- orthorhombic Tm3Pt (space group Pnma): r2SCAN average volume per atom 26.0 A^3/atom
- hexagonal UFe3B2 (space group P6/mmm): r2SCAN K0 194 GPa
- monoclinic La6As3P2S (space group C2/m): r2SCAN+rVV10 occupied As 4p band center relative to the Fermi level -2.18 eV, electron occupation of the 3p subshell per phosphorus atom 3.9, occupied P 3p band center relative to the Fermi level -2.29 eV, electron occupation of the 3p subshell per sulfur atom 4.6, occupied S 3p band center relative to the Fermi level -4.17 eV
- trigonal GdAg2FeO4 (space group P-3m1): r2SCAN+U conduction-band effective mass parallel to the ab plane 6.3 m_0
- monoclinic CsN3S2O4 (space group P2_1/c): r2SCAN average volume per atom 18.5 A^3/atom
- Cu4AuGa2 (space group Immm): r2SCAN ε2^inter(0.5 eV) 82, ε2^inter(0.75 eV) 45, ε2^inter(1 eV) 23, ε2^inter(1.25 eV) 19, ε2^inter(1.5 eV) 15, ε2^inter(2 eV) 12
- Ba2Zn4InAl3 (space group P-4m2): r2SCAN lightness (L*) 79, CIE 1976 a* coordinate 2, CIELAB b* (+ yellow, − blue) -1, chroma in the CIE L*a*b* colour space 2
- monoclinic KSnAsTe3 (space group P2_1/m): r2SCAN+rVV10 convex hull distance ΔE_hull 67 meV atom⁻¹, crystal binding energy relative to isolated atoms 2.91 eV atom⁻¹, ρ_calc 5.01 g/cm^3, ΔEf with SOC -0.406 eV atom⁻¹
- Pd4Au3Bi2 (space group C2/m): r2SCAN NN Pd–Bi separation 2.80 Å, nearest-neighbour Au–Au distance 2.81 Å, NN Pd–Au separation 2.87 Å
- monoclinic TaMo3 (space group P2_1/m): r2SCAN width of the hyperbolic frequency range 0.00 eV, average interband ε₂ between 800 and 2500 nm 43
- YMgInS4 (space group Imma): r2SCAN hole effective mass along the b axis 0.87 m_0, effective mass of holes in the c direction 1.1 m_0, hole effective mass along [100] 1.5 m_0
- rhombohedral CaMgSc4O8 (space group R3m): r2SCAN ΔEf -3.55 eV atom⁻¹
- monoclinic LaCu2Sn2 (space group C2/m): r2SCAN ΔEf -0.51 eV atom⁻¹
- tetragonal Ca4AgO5 (space group I4/m): r2SCAN (remark: elastically unstable) ρ_calc 4.28 g/cm^3
- SiTe (space group C2): r2SCAN+rVV10 bandgap pressure coefficient αP 41.9 meV/GPa, calculated hydrostatic deformation potential of the gap (dE_g/dlnV) -0.81 eV, calculated direct-gap volume deformation potential aV -1.17 eV, B 19.2 GPa
- triclinic AgCuHg2F8 (space group P-1): r2SCAN electron effective mass 3.10 m_0
- rhombohedral Mg2MnSnO6 (space group R3): r2SCAN+U Curie point temperature 23 K, mean-field ordering temperature 29 K, Weiss temperature θW 29 K, spin wave (SW) bandwidth WSW 7.4 meV, spin-wave stiffness 22 meV Å², exchange stiffness constant 0.25 pJ/m
- monoclinic La3IrZn3 (space group C2/m): r2SCAN ⟨q_Bader⟩(La) 1.21 e, ⟨q_Bader⟩(Ir) -1.62 e, ⟨q_Bader⟩(Zn) -0.67 e
- Ca5LaMg4 (space group P4/mmm): r2SCAN average volume per atom 33.4 A^3/atom
- monoclinic Na3DyEr2S6 (space group C2/m): r2SCAN average volume per atom 22.3 A^3/atom
- rhombohedral lead orthoarsenate (space group R-3m): r2SCAN shifted to the HSE06 gap+SOC ordinary-ray index of refraction at a wavelength of 589 nm 2.24, RI at 589 nm (along c) 2.29; vs experiment: Pb3(AsO4)2 (P21/c): refractive index = 2.14 (at 589 nm)
- orthorhombic Y2Zn5Al3 (space group Ibam): r2SCAN ΔEf -0.41 eV atom⁻¹
- cubic Fe2TaIn (space group Fm-3m): r2SCAN electron occupation of the 5p subshell per indium atom 2.7, occupied In 5p band center relative to the Fermi level -3.36 eV
- monoclinic Pd3Zn2In2 (space group C2/m): r2SCAN palladium 4d density of states at the Fermi energy per eV per palladium atom 0.21, zinc 3d density of states at the Fermi energy per eV per zinc atom 0.007, indium 5s density of states at the Fermi energy per eV per indium atom 0.093, indium 5p density of states at the Fermi energy per eV per indium atom 0.42
- tetragonal La2Pd3CuSi4 (space group P-4m2): r2SCAN ε2^inter(3 eV) 9.1, ε2^inter(5 eV) 7.1
- triclinic Mn4Pd7Au (space group P-1): r2SCAN ⟨q_Bader⟩(Mn) 0.83 e, ⟨q_Bader⟩(Pd) -0.42 e, ⟨q_Bader⟩(Au) -0.36 e
- orthorhombic Sc2AsSe (space group Pmmn): r2SCAN width of the hyperbolic frequency range 0.00 eV, average interband ε₂ between 800 and 2500 nm 6.8
- V2RhIr (space group Cmmm): r2SCAN DOS(EF) (with SOC) 0.86 per eV per atom, cohesive energy with SOC 5.72 eV atom⁻¹
- triclinic Ni(NO3)2·4H2O (space group P-1): r2SCAN+U+rVV10 effective density of states at the valence band edge at 300 K 1.9e+20 per cm³, separation of the two highest valence bands in the VBM spin channel 0.12 eV, separation of the valence-band edges of the two spin channels 0.30 eV
- trigonal AsP (space group P3m1): r2SCAN+rVV10 ε2^inter(0.5 eV) 0.00, ε2^inter(0.75 eV) 0.00, ε2^inter(1 eV) 0.00, ε2^inter(1.25 eV) 0.00, ε2^inter(1.5 eV) 0.01, ε2^inter(2 eV) 3.3
- tetragonal Sr2PtCu3Ga4 (space group P-4m2): r2SCAN K0 74 GPa
- monoclinic VFe3Co2 (space group C2/m): r2SCAN electron occupation of the 3d subshell per vanadium atom 4.0, occupied V 3d band center relative to the Fermi level -2.47 eV, electron occupation of the 3d subshell per iron atom 6.7, occupied Fe 3d band center relative to the Fermi level -2.84 eV, electron occupation of the 3d subshell per cobalt atom 7.7, occupied Co 3d band center relative to the Fermi level -3.00 eV